Simulation summary

PBEsol ΔSCF on r2SCAN+rVV10 geometries gives a surface Cu atom (bonded to O; 2.8 Å below the adsorbate-free surface's top heavy atom) beside reacted Si2Cl6 (split into Cl4Si2 (on Cu and O) and 2 × Cl (on Cu)) on pristine Cu<sub>2</sub>O (111) facet (adsorption density 0.81 nm⁻²) (remark: its lab check passed, but had no case like this; another termination may be more stable; the surface is metastable, as it has a lower form; other products may be lower; less sure, as electrons probably drifted into a level that the hole pulls down; less sure for a transition metal in a compound) a ΔE<sub>B</sub>(Cu 2p3/2) relative to the substrate line of -0.13 eV.